NaTbO2 [I41/amd, No. 141] (temperature: 300) was studied in HSE06 hybrid DFT, where its lattice thermal conductivity along the most conductive direction at room temperature from the Boltzmann transport equation with HSE06 equals 6.81 W/m·K, its isotropic average of κ_l at room temperature in the absence of isotopic disorder (HSE06 Boltzmann transport calculation) equals 6.58 W/m·K, its HSE06-BTE ratio of four-phonon to total scattering for heat-conducting modes at room temperature equals 21.4 %, its HSE06 BTE mean free path Λ_50 at 50% thermal conductivity accumulation at room temperature equals 101.7 nm, its HSE06 lattice thermal conductivity in the a direction at room temperature from the phonon BTE equals 6.81 W/m·K and its lattice thermal conductivity κ_b at room temperature from HSE06 BTE calculations equals 6.81 W/m·K.

Within r2SCAN meta-GGA, ScZr2Ga2 [P4/mbm, No. 127] is found to have a magnetic moment per atom of 0.2 μ_B/atom.

Within TASK, SrCu2GeS4 [P3221] is found to have a theoretical smallest vertical gap minus fundamental gap at the TASK level of 0.24 eV.

Within r2SCAN+rVV10, Ni4Pd5 [Immm] is found to have a magnetic moment per atom of 0.6 μ_B/atom.

Within r2SCAN meta-GGA, the Th5Rh2 (40-1) surface [C2/c, No. 15] is found to have a surface energy γ of 1.3 J/m2.

Within r2SCAN meta-GGA, the (101) surface of Zr3Os [I-42m] is found to have a surface energy γ of 1.8 J/m2.

Within HSE06 hybrid DFT, CuSi2P3 [Cc] is found to have a magnetic moment per atom of 0.0 μ_B/atom.

Within Boltzmann equation in the hybrid HSE06, ZrTe4 [P4/mcc] (remark: without scattering by electrons; metallic, and in good metals electrons carry most of the heat; the lattice part leaves out scattering by electrons, so may be too high) is found to have an electronic part of the thermal conductivity (WF law, r2SCAN, 300 K) of 8.10 W/m·K, a ratio of κ_L along the most conductive direction to that along the least conductive at room temperature (Boltzmann transport, HSE06) of 1.67, a HSE06 Boltzmann-transport lattice thermal conductivity κ_l along the poorest-conducting direction at room temperature of 3.71 W/m·K and an average lattice thermal conductivity at room temperature from the Boltzmann transport equation (HSE06) of 4.54 W/m·K.

Zn2In2S5 [R3m, No. 160] was studied in optB86b-vdW, where its formation enthalpy equals -0.6 eV atom⁻¹.

Within r2SCAN meta-GGA, ZnAlON [P3m1] (temperature: 300) is found to have a maximum directional lattice thermal conductivity at room temperature from the Boltzmann transport equation with r2SCAN of 61.74 W/m·K, an average lattice thermal conductivity κ_L at room temperature without isotope scattering (Boltzmann transport equation, r2SCAN) of 60.91 W/m·K, a r2SCAN BTE 4ph share of heat-carrying phonon scattering at room temperature of 6.2 %, a phonon mean-free-path at a normalised accumulated thermal conductivity of 0.5 at room temperature (Peierls–Boltzmann equation, r²SCAN) of 162.7 nm, a phononic thermal conductivity κ_ph parallel to the crystallographic a axis at room temperature from the BTE at the r2SCAN level of 61.74 W/m·K and a lattice thermal conductivity along the b axis at room temperature (BTE, r2SCAN) of 61.74 W/m·K.

Within GGA-PBEsol, the Mo5Ge3 (001) surface [I4/mcm, No. 140] is found to have a workfunction of 4.4 eV.

ErIrGe2 [Immm, No. 71] was studied in r2SCAN meta-GGA, where its formation enthalpy equals -0.9 eV atom⁻¹.

YCo4B [P6/mmm, No. 191] was studied in r2SCAN meta-GGA, where its theoretical density equals 7.55 g/cm³, its decomposition energy ΔE_d (compound minus competing phases) equals 64 meV atom⁻¹ and its cohesive energy E_c equals 5.05 eV atom⁻¹.

Within r2SCAN meta-GGA, ZnTeO4 [P2/c, No. 13] is found to have a maximum directional lattice thermal conductivity at room temperature from the Boltzmann transport equation with r2SCAN of 8.09 W/m·K.

Within r2SCAN+rVV10, RhTe2 [Pa-3] is found to have a modulus of elasticity in shear of 58 GPa and an E-modulus of 147 GPa.

Within r2SCAN meta-GGA, Pd5In3 [Pbam, No. 55] is found to have a bulk modulus K of 143 GPa.